First-principles data

1. clean (110) facet of W, reaction C6H13S* + H2 → HexSH + H* at a full inhibitor layer of hexanethiol (bound by HexSH → C6H13S* + ½ H2; 6.1 per nm²), 1.48 nm² cell: r2SCAN+rVV10 (remark: this method missed its lab check on layers' densities and losses; the reference surface relaxed to a lower form) reaction energy (from the separated reactants to the separated products) 2.20 eV